First-principles data

Ba2Mn2F11 (P32)
functional: r2SCAN+U
effective density of valence states at 300 K: 6.1e+20 per cm³
distance to the next valence band of its spin: 0.00 eV
distance to the valence top of the other spin: 0.67 eV

AmGd3O14Zr4 (R-3m)
functional: r2SCAN
effective density of valence states at 300 K: 9.4e+20 per cm³
distance to the next valence band of its spin: 0.12 eV
distance to the valence top of the other spin: 1.82 eV

Fe2O18Se6Sr3 (R-3c)
functional: r2SCAN+U
effective density of valence states at 300 K: 1.3e+21 per cm³
distance to the next valence band of its spin: 0.00 eV
distance to the valence top of the other spin: 0.01 eV

Ba4NpS6 (R-3c)
functional: r2SCAN+rVV10
effective density of valence states at 300 K: 4.5e+19 per cm³
distance to the next valence band of its spin: 0.06 eV
distance to the valence top of the other spin: 0.73 eV

RbCeCr2O8 (C2/m)
functional: r2SCAN+U
effective density of valence states at 300 K: 6.6e+20 per cm³
distance to the next valence band of its spin: 2.71 eV
distance to the valence top of the other spin: 2.74 eV

C28H28N2NiO2S4 (P-1)
functional: r2SCAN+rVV10
effective density of valence states at 300 K: 4.3e+20 per cm³
distance to the next valence band of its spin: 0.38 eV
distance to the valence top of the other spin: 0.80 eV

CaPuBr6 (R-3)
functional: r2SCAN+rVV10
effective density of valence states at 300 K: 5.9e+19 per cm³
distance to the next valence band of its spin: 0.09 eV
distance to the valence top of the other spin: 0.40 eV

Gd11O24Y5 (C2)
functional: r2SCAN
effective density of valence states at 300 K: 6.9e+20 per cm³
distance to the next valence band of its spin: 0.00 eV
distance to the valence top of the other spin: 0.02 eV

Rb4BiNp3Te8 (R-3m)
functional: r2SCAN+rVV10
effective density of valence states at 300 K: 2.7e+19 per cm³
distance to the next valence band of its spin: 0.20 eV
distance to the valence top of the other spin: 0.26 eV

LaO2 (P-1)
functional: r2SCAN
effective density of valence states at 300 K: 6.9e+19 per cm³
distance to the next valence band of its spin: 0.10 eV
distance to the valence top of the other spin: 0.16 eV

F4Ir (Fdd2)
functional: r2SCAN
effective density of valence states at 300 K: 1e+21 per cm³
distance to the next valence band of its spin: 0.00 eV
distance to the valence top of the other spin: 0.28 eV

KGe2VCl8 (P-1)
functional: r2SCAN+U+rVV10
effective density of valence states at 300 K: 9.5e+19 per cm³
distance to the next valence band of its spin: 0.19 eV
distance to the valence top of the other spin: 0.45 eV